{"formula": "gaseous AsMe3⁺", "case": "doublet, cation of: trimethylarsine", "xc": "ωB97X-D3(BJ)", "central atom–ligand distance d(As–C) [angstrom]": 1.910, "angle between two As–C bonds [°]": 111}
{"formula": "gaseous AsPhCl2", "case": "name: dichloro(phenyl)arsine", "xc": "ωB97X-D3(BJ)", "central atom–ligand distance d(As–C) [angstrom]": 1.931, "central atom–ligand distance d(As–Cl) [angstrom]": 2.174, "C–As–Cl angle [°]": 98, "angle between two As–Cl bonds [°]": 98}
{"formula": "gaseous AsEt", "case": "name: ethylarsenic", "xc": "ωB97X-D3(BJ)", "central atom–ligand distance d(As–C) [angstrom]": 1.963}
{"formula": "gaseous As(vinyl)", "case": "name: vinylarsenic", "xc": "ωB97X-D3(BJ)", "central atom–ligand distance d(As–C) [angstrom]": 1.900}
{"formula": "gaseous AsMe⁻", "case": "doublet, anion of: methylarsenic", "xc": "ωB97X-D3(BJ)", "As–C separation [angstrom]": 2.014}